Compound & Symmetry & System & Functional & Remark & Calculated band gap [eV] & experiment \\
\hline
HfZr3S2Se4Te2 & - & sheet & HSEsol & - & 0.65 & - \\
WMoTe4 & #12 & sheet, 3-layer stack & GLLB-SC & - & 1.25 & - \\
TaNbO5 & C2/m & - & PBE0@PBE & - & 4.37 & - \\
LiGaGe & #186 & (11-20) slab, 10.5 Å thick layer & DFT (LDA) & doubtful: so small a gap may close between the k-points & 0.03 & - \\
SnGe4STe4 & #8 & - & DFT-PBE & - & 0.39 & - \\
B2CTe & #160 & sheet, 1 monolayer & optB86b-vdW & - & 0.00 & - \\
rock-salt BaO & Fm-3m & (001) surface, 13.7 Å film & HSE06@PBE & - & 3.35 & bulk BaO (rocksalt, Fm-3m): band gap = 4.0 eV \\
Ga2AsSb & #160 & (11-20) slab, 6.3 Å thick layer & DFT-PBEsol & doubtful: the gap is so narrow that the bands may be crossed or inverted & 0.05 & bulk GaAs0.5Sb0.5 (alloy, F-43m): band gap = 0.81 eV \\
In5P2As2Sb & #44 & (100) slab, 4.4 Å thick layer & DFT-PBE & - & 1.53 & - \\
L10 NiFe & P4/mmm & (101) surface, 10.3 Å film & DFT-PBE & - & 0.00 & - \\
ScNbN2O & #65 & - & HSEsol & - & 2.12 & - \\
PbCdS2 & #166 & (10-10) slab, 3.5 Å thick layer & PBE0@PBE & - & 1.98 & - \\